crystal & space group & method & result \\
\hline
Zr$_{10}$In$_3$Bi$_3$ & P$\bar{6}$2m & r²SCAN & elastic constant (C11) 175 GPa; elastic constant (C12) 103 GPa; elastic constant (C13) 45.5 GPa; elastic constant (C33) 201 GPa; elastic constant (C44) 41.6 GPa \\
Sr2La3PaN6 & C2/m & r²SCAN & elastic constant (C44) 45.3 GPa; elastic constant (C55) 65.6 GPa; elastic constant (C66) 58.6 GPa; elastic constant (C15) 18.3 GPa; elastic constant (C25) -11.2 GPa; elastic constant (C35) 0.2 GPa \\
Pd$_6$Sn$_2$Ge & P$\bar{6}$2m & r²SCAN & elastic constant (C11) 220 GPa; elastic constant (C12) 132 GPa; elastic constant (C13) 136 GPa; elastic constant (C33) 152 GPa; elastic constant (C44) 65.3 GPa \\
KTh$_2$(PO$_4$)$_3$ & C2/c & r²SCAN & elastic constant (C46) 1.9 GPa \\
Sc$_2$SiAs & Cmcm & r²SCAN & elastic constant (C11) 178 GPa; elastic constant (C12) 46.4 GPa; elastic constant (C13) 73.3 GPa; elastic constant (C22) 191 GPa; elastic constant (C23) 30.8 GPa; elastic constant (C33) 183 GPa \\
Ni$_2$FeTi$_3$(PO$_4$)$_6$ & R3 & r²SCAN+U & elastic constant (C15) -0.7 GPa \\
La4TiO4Se4 & C2/m & r²SCAN & elastic constant (C46) 2.4 GPa \\
SrPdP & P6$_3$/mmc & r²SCAN & elastic constant (C11) 156 GPa; elastic constant (C12) 87.5 GPa; elastic constant (C13) 38.9 GPa; elastic constant (C33) 111 GPa; elastic constant (C44) 32.9 GPa \\
BaMgIrAl$_2$ & P4/mmm & r²SCAN & elastic constant (C11) 205 GPa; elastic constant (C12) 14.5 GPa; elastic constant (C13) 13.2 GPa; elastic constant (C33) 161 GPa; elastic constant (C44) 27.4 GPa; elastic constant (C66) 29.3 GPa \\
Fe$_2$Ni$_6$Rh & C2/m & r²SCAN & elastic constant (C11) 334 GPa; elastic constant (C12) 174 GPa; elastic constant (C13) 132 GPa; elastic constant (C22) 283 GPa; elastic constant (C23) 185 GPa; elastic constant (C33) 332 GPa \\
LaSc4Ag5 & P4/mmm & r²SCAN & elastic constant (C11) 104 GPa; elastic constant (C12) 65.0 GPa; elastic constant (C13) 67.4 GPa; elastic constant (C33) 117 GPa; elastic constant (C44) 37.9 GPa; elastic constant (C66) 46.4 GPa \\
NiCrTiS$_4$ & Imma & r²SCAN & elastic constant (C44) 48.3 GPa; elastic constant (C55) 43.1 GPa; elastic constant (C66) 50.5 GPa \\